DFT results

When a surface Ti atom (bonded to 5 N, and to Cl of the adsorbate; 0.1 Å below the adsorbate-free surface's top heavy atom; one of 5 alike) beside the adsorbed product of the step SiCl3* → SiCl2* + Cl* (earlier: Si2Cl6 dissociates at its bond to SiCl3; SiCl3 = trichlorosilyl) on clean (100)-oriented TiN surface (coverage 0.86 per nm²) is calculated with PBEsol ΔSCF on r2SCAN+rVV10 geometries (remark: its lab check passed, but had no case like this; the program warned about the relaxation's electronic state; the product may have lower forms), the Ti 2p3/2 relative binding energy (substrate line set to zero) is 0.13 eV.